First-principles data

r²SCAN predicts that Ca₂Rh₃Pt₂B₄ (Fmmm) has a formation energy from the elements of -0.64 eV atom⁻¹.
r²SCAN predicts that SrCaRh₄Sn₄ (Cmmm) has a formation energy from the elements of -0.65 eV atom⁻¹.
r²SCAN gives Sr₂AuSb (Fm3̄m) a formation energy from the elements of -1.07 eV atom⁻¹.
r²SCAN-L predicts that MgZrRhZn (F4̄3m) has a formation energy from the elements of -0.47 eV atom⁻¹.